{"compound": "In3ZnAs3Se", "space_group": "R3m, No. 160", "method": "r²SCAN+rVV10", "total magnetic moment per atom [Bohr magnetons per atom]": 0.0}
{"compound": "Ba3O2Te", "space_group": "I4/mmm", "method": "r²SCAN+rVV10", "total magnetic moment per atom [Bohr magnetons per atom]": 0.0}